| Compound | Space group | Method | Mean Bader atomic volume of strontium [Å³] | Mean Bader atomic volume of iron [Å³] | Mean Bader atomic volume of zirconium [Å³] | Mean Bader atomic volume of oxygen [Å³] |
|---|---|---|---|---|---|---|
| trigonal Sr3Fe2ZrO9 | P-3m1 | r2SCAN+U | 15.8 | 6.7 | 9.5 | 12.6 |